Q: What does r2SCAN give for Zr₂Te₃ (21̄1̄3) (space group #148) (remark: on the Zr2Te3 side of (2−1−13), N next to Zr, H to Te and Zr)?
A: The energy barrier for NH₃ dissociation from the molecularly adsorbed state (r²SCAN) is 1.58 eV, the activation barrier Ea for dissociative adsorption of NH₃(g) calculated with the r2SCAN functional is 0.29 eV and the DFT-r2SCAN transition-state energy for bond cleavage in NH₃ is 0.293 eV.

Task: estimate the r2SCAN result for the (010) surface of CaGa (space group Cmcm) (remark: on (010), N next to Ca, H to Ca and Ga).
Answer: energy barrier for NH₃ dissociation from the molecularly adsorbed state (r²SCAN) 0.86 eV, activation barrier Ea for dissociative adsorption of NH₃(g) calculated with the r2SCAN functional 0.13 eV, energy of dissociatively adsorbed NH₃ with adjacent fragments, using the r²SCAN functional -1.15 eV and DFT-r2SCAN transition-state energy for bond cleavage in NH₃ 0.134 eV

Task: estimate the r2SCAN result for Ti₈N₅ (001) (space group #115) (remark: on the Ti2N side of (001), next to Ti).
Answer: energy barrier for NH₃ dissociation from the molecularly adsorbed state (r²SCAN) 0.88 eV, activation barrier Ea for dissociative adsorption of NH₃(g) calculated with the r2SCAN functional 0.05 eV, energy of dissociatively adsorbed NH₃ with adjacent fragments, using the r²SCAN functional -1.98 eV and DFT-r2SCAN transition-state energy for bond cleavage in NH₃ 0.05 eV

Task: estimate the r2SCAN result for the (001) surface of ThZrBi (space group I4/mmm) (remark: on (001), next to Th).
Answer: energy barrier for NH₃ dissociation from the molecularly adsorbed state (r²SCAN) 0.84 eV, activation barrier Ea for dissociative adsorption of NH₃(g) calculated with the r2SCAN functional 0.15 eV, energy of dissociatively adsorbed NH₃ with adjacent fragments, using the r²SCAN functional -1.94 eV and DFT-r2SCAN transition-state energy for bond cleavage in NH₃ 0.155 eV

Q: What does r2SCAN give for the (212) surface of Mo12NiSi3 (space group Pmmm) (remark: on (212), N next to Mo and Ni, H to Ni)?
A: The energy barrier for NH₃ dissociation from the molecularly adsorbed state (r²SCAN) is 0.75 eV and the DFT-r2SCAN transition-state energy for bond cleavage in NH₃ is -0.637 eV.

Task: estimate the r2SCAN result for the (110) surface of Mg17AgAl11 (space group Cm) (remark: on the Mg2AgAl side of (110), next to Mg).
Answer: energy barrier for NH₃ dissociation from the molecularly adsorbed state (r²SCAN) 1.31 eV, activation barrier Ea for dissociative adsorption of NH₃(g) calculated with the r2SCAN functional 0.41 eV, energy of dissociatively adsorbed NH₃ with adjacent fragments, using the r²SCAN functional -1.46 eV and DFT-r2SCAN transition-state energy for bond cleavage in NH₃ 0.406 eV